Simulation summary

With PBEsol ΔSCF on r2SCAN+rVV10 geometries, we obtain for a surface Zn atom (bonded to 3 O, and to S of the adsorbate; 1.5 Å below the adsorbate-free surface's top heavy atom; one of 2 alike) beside reacted EtSH (split into C2H5S (on Zn) and H (on O)) on bare a-InGaZnO4 (coverage 0.86 per nm²) (remark: its lab check passed, but had no case like this; one small patch, and a learned potential made the glass; other products may be lower) a core-level Zn 2p3/2 binding-energy shift (relative to the substrate's own line) of 0.18 eV.
With r2SCAN ΔSCF on r2SCAN+rVV10 geometries, we obtain for a Zn atom (bonded to 2 Cl, and to 2 O of the surface) of intact adsorbed ZnCl2 on OH-terminated α-cristobalite SiO2(101) bearing 4.9 single Si–OH groups per square nanometer (coverage 0.61 per nm²) (remark: not checked against measurements) a core-level Zn 2p3/2 binding-energy shift (relative to Zn bonded to 2 Cl in gaseous ZnCl2) of -2.43 eV, an initial-state part of the Zn 2p3/2 shift (relative to Zn bonded to 2 Cl in gaseous ZnCl2) of -1.78 eV and a final-state (screening) part of the Zn 2p3/2 shift (relative to Zn bonded to 2 Cl in gaseous ZnCl2) of -0.65 eV.
Calculations on a surface Zn atom (bonded to 4 O; 1.3 Å below the adsorbate-free surface's top heavy atom; one of 2 alike) beside the adsorbed product of the step O-H* + AlCl3 → O-AlCl2* + HCl on hydroxylated wurtzite ZnO(0001), with 5.6 bridging OH per nm² (coverage 0.92 per nm²) with r2SCAN ΔSCF on r2SCAN+rVV10 geometries (remark: its lab check passed, but had no case like this; the slab has an unscreened polarization field; the slab's own field lowers the top's lines by roughly 0.2 eV against the substrate's; the product may have lower forms) yield a core-level Zn 2p3/2 binding-energy shift (relative to the substrate's own line) of 0.43 eV and an initial-state part of the Zn 2p3/2 shift (relative to the substrate's own line) of 0.21 eV.
With RPBE ΔSCF on r2SCAN+rVV10 geometries, we obtain for a Zn atom (bonded to 2 C, and to 3 Mo of the surface) of intact adsorbed ZnEt2 on O-covered Mo(110) (0.50 ML, threefold sites, 2×1) (coverage 0.89 per nm²) (remark: not checked against measurements; at best metastable, as a reacted form is lower) a core-level Zn 2p3/2 binding-energy shift (relative to Zn bonded to 2 C in gaseous ZnEt2, after adding the adsorbate-free surface's work function) of -2.15 eV.
With PBEsol ΔSCF on r2SCAN+rVV10 geometries, we obtain for a Zn atom (in C2H5Zn; bonded to C, and to 3 Al of the surface) of reacted ZnEt2 (split into C2H5Zn (on Al) and C2H5 (on Al)) on adsorbate-free Al(111) (coverage 0.91 per nm²) (remark: not checked against measurements; other products may be lower) a core-level Zn 2p3/2 binding-energy shift (relative to Zn bonded to 2 C in gaseous ZnEt2, after adding the adsorbate-free surface's work function) of -2.85 eV.
Calculations on a Zn atom (bonded to 4 O) of gaseous bis(acetylacetonato)zinc (Zn(acac)2) (isolated molecule) with HSE06 ΔSCF on r2SCAN+rVV10 geometries (remark: its lab check passed, but lacked some of these elements) yield a core-level Zn 2p3/2 binding-energy shift (relative to Zn bonded to 2 C in gaseous ZnMe2) of -1.54 eV.
With PBEsol ΔSCF on r2SCAN+rVV10 geometries, we obtain for a Zn atom (in C2H5Zn; bonded to C, and to Ge of the surface) of reacted ZnEt2 (split into C2H5Zn (on Ge) and C2H5 (on Ge)) on clean Ge(100)-p(2×2) surface with asymmetric dimers (coverage 0.78 per nm²) (remark: not checked against measurements; other products may be lower) a core-level Zn 2p3/2 binding-energy shift (relative to Zn bonded to 2 C in gaseous ZnEt2) of -1.59 eV.
With PBEsol ΔSCF on r2SCAN+rVV10 geometries, we obtain for a Zn atom (bonded to 2 C, and to 2 Si and Ni of the surface) of intact adsorbed ZnMe2 on clean (010)-oriented NiSi surface (Pnma convention, b shorter than a and c) (coverage 0.89 per nm²) (remark: not checked against measurements; the thin slab distorts; the surface is metastable, as it has a lower form; at best metastable, as a reacted form is lower) a core-level Zn 2p3/2 binding-energy shift (relative to Zn bonded to 2 C in gaseous ZnMe2, after adding the adsorbate-free surface's work function) of -2.75 eV.
With HSE06 ΔSCF on r2SCAN+rVV10 geometries, we obtain for a surface Zn atom (bonded to 4 S; 2.0 Å below the surface's top heavy atom; one of 6 alike) of bare zinc-blende ZnS(110) (remark: its lab check passed, but had no case like this) a core-level Zn 2p3/2 binding-energy shift (relative to the substrate's own line) of -0.04 eV.
With PBEsol ΔSCF on r2SCAN+rVV10 geometries, we obtain for a Zn atom (in C2H5Zn; bonded to C, and to 3 O of the surface) of reacted ZnEt2 (split into C2H5Zn (on O) and C2H5 (on Al)) on bare α-Al2O3(0001) (coverage 0.73 per nm²) (remark: not checked against measurements; other products may be lower) a core-level Zn 2p3/2 binding-energy shift (relative to Zn bonded to 2 C in gaseous ZnEt2) of -1.76 eV.
With HSE06 ΔSCF on r2SCAN+rVV10 geometries, we obtain for a Zn atom (bonded to 2 C, and to O of the surface) of intact adsorbed ZnEt2 on clean MgO(100) (coverage 0.71 per nm²) (remark: not checked against measurements) a core-level Zn 2p3/2 binding-energy shift (relative to Zn bonded to 2 C in gaseous ZnEt2) of -2.22 eV.
Calculations on a Zn atom (in CH3Zn; bonded to C, and to Co of the surface) of reacted ZnMe2 (split into CH3Zn (on Co) and CH3 (on Si)) on clean CoSi2(111) with the surface stacking sequence Si/Co/Si (coverage 0.91 per nm²) with RPBE ΔSCF on r2SCAN+rVV10 geometries (remark: not checked against measurements; other products may be lower) yield a core-level Zn 2p3/2 binding-energy shift (relative to Zn bonded to 2 C in gaseous ZnMe2, after adding the adsorbate-free surface's work function) of -2.27 eV.